Crystal & Space group & Case & Theory & Result \\
\hline
In$_3$Al$_2$Sb$_2$As$_3$ & R3m, No. 160 & uniaxial [1-100] strain of -2% & DFT (r2SCAN) & cell length a 4.275 angstrom; length of lattice vector c 53.34 angstrom; mass per unit volume 5.045 g/cm3; avg. NN distance r$_{NN}$ 2.584 angstrom; minimum first-shell coordination distance d$_{min}$ of Sb 2.639 angstrom; maximum distance from Sb to its first-shell neighbors 2.832 angstrom \\
In5GaAs2Sb4 & C2 & - & DFT (r2SCAN) & cell length a 14.19 angstrom; unit-cell edge length b 6.328 angstrom; length of lattice vector c 8.949 angstrom; mass per unit volume 5.579 g/cm3; avg. NN distance r$_{NN}$ 2.656 angstrom; β (conventional cell) 108.4 deg \\